Computed values

We ran PBEsol on ThHfGe2C12 (space group P3m1) and found that its density ρ is 3.54 g/cm^3 and its energy above the convex hull of competing phases is 1178 meV atom⁻¹.

We ran r2SCAN+rVV10 on monoclinic Hg8Mo3O13 (space group P2/c, #13) and found that its density ρ is 8.74 g/cm^3, its energy above the convex hull of competing phases is 28 meV atom⁻¹ and its cohesive energy Ec is 3.78 eV/atom.

When tetragonal RbNbO3 (space group P4mm, #99) is calculated with r²SCAN, the density ρ is 4.64 g/cm^3, the energy above the convex hull of competing phases is 19 meV atom⁻¹ and the cohesive energy Ec is 5.85 eV/atom.

We ran r2SCAN+rVV10 on orthorhombic LiGeB6 (space group Cmce, #64) and found that its density ρ is 3.33 g/cm^3 and its cohesive energy Ec is 5.63 eV/atom.

When tetragonal LaAlO (space group P4/nmm, #129) is calculated with r²SCAN, the density ρ is 4.36 g/cm^3, the energy above the convex hull of competing phases is 235 meV atom⁻¹, the cohesive energy Ec is 5.49 eV/atom and the DOS at the Fermi level is 0.44 per eV per atom.

We ran r²SCAN on GeRe2O6 (space group Pbcn) and found that its density ρ is 9.92 g/cm^3, its energy above the convex hull of competing phases is 67 meV atom⁻¹ and its cohesive energy Ec is 5.64 eV/atom.

When MgSnN2 (space group Pmc21) is calculated with r2SCAN+rVV10, the density ρ is 5.16 g/cm^3, the energy above the convex hull of competing phases is -135 meV atom⁻¹ and the cohesive energy Ec is 4.26 eV/atom.

When orthorhombic CdNiPt2O6 (space group Cmmm, #65) is calculated with r2SCAN+U, the density ρ is 9.76 g/cm^3 and the energy above the convex hull of competing phases is 35 meV atom⁻¹.

When Re2B (space group C2/m) is calculated with r²SCAN, the density ρ is 18.31 g/cm^3, the energy above the convex hull of competing phases is 23 meV atom⁻¹, the cohesive energy Ec is 7.34 eV/atom and the DOS at the Fermi level is 0.31 per eV per atom.

When triclinic Ga3OCl4 (space group P-1, #2) is calculated with r2SCAN+rVV10, the density ρ is 3.23 g/cm^3, the energy above the convex hull of competing phases is 62 meV atom⁻¹ and the cohesive energy Ec is 3.48 eV/atom.

We ran r²SCAN on tetragonal Mo2N and found that its density ρ is 9.50 g/cm^3, its energy above the convex hull of competing phases is 42 meV atom⁻¹ and its DOS at the Fermi level is 0.68 per eV per atom. When it is measured, the density is 9.3 g/cm³ (β, tetragonal).

We ran r²SCAN on cubic BeO (space group F-43m, #216) and found that its density ρ is 3.04 g/cm^3, its energy above the convex hull of competing phases is 7 meV atom⁻¹ and its cohesive energy Ec is 6.29 eV/atom. In the lab, BeO (P63mc) shows a cohesive energy of 1175 kJ/mol (atomization energy of the solid, per formula unit). In the lab, BeO (wurtzite, P63mc) shows a density of 3.01 g/cm³ (X-ray density).

We ran r²SCAN on tetragonal Bi2PoO2 (space group I4/mmm, #139) and found that its density ρ is 10.37 g/cm^3, its energy above the convex hull of competing phases is 35 meV atom⁻¹, its cohesive energy Ec is 3.36 eV/atom and its DOS at the Fermi level is 0.07 per eV per atom.

We ran r²SCAN on cubic Bi2CdSe4 (space group Fd-3m, #227) and found that its density ρ is 6.58 g/cm^3, its energy above the convex hull of competing phases is 38 meV atom⁻¹ and its cohesive energy Ec is 2.74 eV/atom.

When orthorhombic ScOI (space group Pmmn, #59) is calculated with r2SCAN+rVV10, the density ρ is 4.53 g/cm^3 and the cohesive energy Ec is 5.65 eV/atom.

When KNa3Ba4Mg4Ga4Se16 (space group I-4) is calculated with r²SCAN, the density ρ is 4.27 g/cm^3, the energy above the convex hull of competing phases is 36 meV atom⁻¹ and the cohesive energy Ec is 3.69 eV/atom.

When Sr4IrIn (space group C2/c) is calculated with r²SCAN, the density ρ is 5.17 g/cm^3, the energy above the convex hull of competing phases is 40 meV atom⁻¹, the cohesive energy Ec is 3.10 eV/atom and the DOS at the Fermi level is 0.41 per eV per atom.

We ran r2SCAN+rVV10 on orthorhombic MgIn4P4Te (space group Imm2, #44) and found that its density ρ is 4.54 g/cm^3, its energy above the convex hull of competing phases is 35 meV atom⁻¹ and its cohesive energy Ec is 3.36 eV/atom.

When cubic Pd7Ge (space group Fm-3m, #225) is calculated with r²SCAN, the density ρ is 11.44 g/cm^3, the energy above the convex hull of competing phases is 48 meV atom⁻¹, the cohesive energy Ec is 4.26 eV/atom and the DOS at the Fermi level is 1.21 per eV per atom.

We ran r²SCAN on tetragonal CaCuB3As (space group I4/mmm, #139) and found that its density ρ is 4.48 g/cm^3, its energy above the convex hull of competing phases is 54 meV atom⁻¹, its cohesive energy Ec is 5.07 eV/atom and its DOS at the Fermi level is 0.14 per eV per atom.

We ran r2SCAN+rVV10 on orthorhombic Zn2BeTe3 (space group Cmc21, #36) and found that its density ρ is 5.55 g/cm^3, its energy above the convex hull of competing phases is 9 meV atom⁻¹ and its cohesive energy Ec is 2.96 eV/atom.

We ran r2SCAN+rVV10 on monoclinic AcSb2 (space group C2/m, #12) and found that its density ρ is 8.00 g/cm^3, its cohesive energy Ec is 4.14 eV/atom and its DOS at the Fermi level is 0.393 per eV per atom.

We ran r²SCAN on tetragonal Hf2Rh5PtB (space group P4/mmm, #123) and found that its density ρ is 13.85 g/cm^3, its energy above the convex hull of competing phases is 6 meV atom⁻¹, its cohesive energy Ec is 6.70 eV/atom and its DOS at the Fermi level is 0.73 per eV per atom.

We ran r²SCAN on TiSnO3 (space group P-31c) and found that its density ρ is 4.42 g/cm^3, its energy above the convex hull of competing phases is 11 meV atom⁻¹ and its cohesive energy Ec is 5.84 eV/atom.

When HoTm (space group P4/mmm) is calculated with r²SCAN, the density ρ is 9.06 g/cm^3 and the DOS at the Fermi level is 1.447 per eV per atom.

We ran r2SCAN+rVV10 on rhombohedral Bi2TeSe (space group R-3m, #166) and found that its density ρ is 8.67 g/cm^3, its energy above the convex hull of competing phases is 173 meV atom⁻¹, its cohesive energy Ec is 2.71 eV/atom and its DOS at the Fermi level is 0.48 per eV per atom.

When trigonal ScTi2N3 (space group P-3m1, #164) is calculated with r²SCAN, the density ρ is 5.05 g/cm^3, the energy above the convex hull of competing phases is 0 meV atom⁻¹, the cohesive energy Ec is 6.65 eV/atom and the DOS at the Fermi level is 0.33 per eV per atom.

When monoclinic GdFeNi2 (space group Cm, #8) is calculated with r²SCAN, the density ρ is 9.21 g/cm^3, the energy above the convex hull of competing phases is 17 meV atom⁻¹, the cohesive energy Ec is 4.73 eV/atom and the DOS at the Fermi level is 0.70 per eV per atom.

We ran r²SCAN on tetragonal GeP (space group I4mm) and found that its density ρ is 4.79 g/cm^3, its energy above the convex hull of competing phases is 103 meV atom⁻¹ and its DOS at the Fermi level is 0.20 per eV per atom. Experimentally, it has a density of 4.9 g/cm³ (tetragonal high-pressure phase (distorted NaCl), quenched, X-ray density).

When MoNF (space group Pc) is calculated with r²SCAN, the density ρ is 5.76 g/cm^3 and the cohesive energy Ec is 4.90 eV/atom.

We ran r2SCAN+U on orthorhombic BaV4O11 (space group Cmc21, #36) and found that its density ρ is 3.58 g/cm^3 and its energy above the convex hull of competing phases is 94 meV atom⁻¹.

We ran r²SCAN on monoclinic Ca2InGa2Si3O12F (space group P21/m, #11) and found that its density ρ is 4.29 g/cm^3, its energy above the convex hull of competing phases is 27 meV atom⁻¹ and its cohesive energy Ec is 5.74 eV/atom.